Simulation summary

Compound; System; Functional; Remark; log10(k_Eyring/s⁻¹) per bond at 80 °C with 1 mol/L etchant
aqueous cleavage of the Si-C bond of Si(OH)3-C≡CH (a cluster model of a low-k film, as made or after a plasma) by HF2⁻; 1 M etchant, 3 more waters treated explicitly, associative channel; ωB97M-V/C-PCM//B3LYP-D4; "this method missed its lab check; the change with temperature is unreliable; B3LYP-D4 and ωB97M-V disagree, so the saddle may be misplaced"; 2.6